First-principles data

Task: estimate the HSE06 result for TmYb2(BO3)2 (space group C2/m) (remark: 4f levels left out).
Answer: calculated band gap 0.75 eV